We ran DFT-HSE06 on ordered Cd0.6Zn0.4S0.4Te0.6(100) (Imm2, No. 44) (4.3 Å film) and found that its surface energy is 0.22 J/m2. When Zr2IrPtSi2(100) (Pmn21, No. 31) (3.9 Å film) is calculated with DFT-PBEsol, the surface energy is 2.46 J/m2. When BeAg2SnS4(100) (I-42m, No. 121) (7.9 Å film) is calculated with PET-OMat-S (machine-learned potential), the surface energy is 0.65 J/m2. When ordered Cd0.5Zn0.5S(010) (Pmc21, No. 26) (20.6 Å film) is calculated with BEEF-vdW (remark: doubtful: it includes the strain energy of another functional's geometry), the surface energy is 0.44 J/m2. When the (010) surface of Mg2RhNiSb2 (Ibam) (12.4 Å film) is calculated with DFT-PBEsol, the surface energy is 0.69 J/m2. We ran vdW-DF3-opt1 on VWSi4(101) (P4/mmm, No. 123) (8.8 Å film) (remark: doubtful: it includes the strain energy of another functional's geometry) and found that its surface energy is 2.49 J/m2. We ran SevenNet-0 (machine-learned potential) on NaPSe3(010) (C2/m, No. 12) (15.3 Å film) and found that its surface energy is 0.08 J/m2. We ran SOGGA on Ni2Sn(10-10) (P63/mmc, No. 194) (11.0 Å film) (remark: doubtful: it includes the strain energy of another functional's geometry) and found that its surface energy is 1.88 J/m2. We ran PET-OMat-S (machine-learned potential) on the (001) surface of BaCaPb (Pnma) (9.6 Å film) and found that its surface energy is 0.42 J/m2. When V3GaC(110) (Cmcm, No. 63) (8.5 Å film) is calculated with r2SCAN+SOC (remark: doubtful: it includes the strain energy of another functional's geometry), the surface energy is 2.96 J/m2. When YAgOSe(11-20) (R-3m, No. 166) (3.9 Å film) is calculated with HISS (remark: doubtful: it includes the strain energy of another functional's geometry), the surface energy is 0.57 J/m2. We ran DFT-HSE06 on ordered Ta0.1Nb0.9(110) (P4/mmm, No. 123) (6.9 Å film) (remark: doubtful: it includes the strain energy of another functional's geometry) and found that its surface energy is 2.32 J/m2. When Hf3Zr3GaSb2(10-10) (P-62m, No. 189) (19.5 Å film) is calculated with GAM (remark: doubtful: it includes the strain energy of another functional's geometry), the surface energy is 1.86 J/m2. We ran optB86b-vdW on AuSn4(110) (I41/a, No. 88) (4.4 Å film) (remark: doubtful: it includes the strain energy of another functional's geometry) and found that its surface energy is 0.59 J/m2. When Hf3Ni2Zn9(001) (Immm, No. 71) (10.9 Å film) is calculated with DFT-r2SCAN, the surface energy is 1.53 J/m2. When TiRh3(111) (Pm-3m, No. 221) (13.2 Å film) is calculated with DFT-PBEsol, the surface energy is 2.48 J/m2. When HfTiCu(110) (I4mm, No. 107) (10.7 Å film) is calculated with vdW-DF2 (remark: doubtful: it includes the strain energy of another functional's geometry), the surface energy is 1.69 J/m2. When the (010) surface of La2ScTiO6 (P21/c) (11.3 Å film) is calculated with DFT-HSE06, the surface energy is 1.12 J/m2. When ordered Rb0.5K0.5C(010) (Pnma, No. 62) (14.3 Å film) is calculated with DFT-PBEsol, the surface energy is 0.26 J/m2. When SrPdSi3(100) (I4mm, No. 107) (10.7 Å film) is calculated with optPBE-vdW (remark: doubtful: it includes the strain energy of another functional's geometry), the surface energy is 0.90 J/m2. We ran HSE03 on the (010) surface of NaGaO2 (Pna21) (10.8 Å film) (remark: doubtful: it includes the strain energy of another functional's geometry) and found that its surface energy is 1.16 J/m2. When NbRhNi(100) (Amm2, No. 38) (17.3 Å film) is calculated with PET-OMat-S (machine-learned potential), the surface energy is 2.27 J/m2. When the (100) surface of MgPb2SSe2 (Imm2) (8.1 Å film) is calculated with DFT (LDA) (remark: doubtful: it includes the strain energy of another functional's geometry), the surface energy is 0.56 J/m2. We ran DFT-PBEsol on the (010) surface of Sc3GaAlN5 (Imm2) (6.6 Å film) and found that its surface energy is 1.16 J/m2.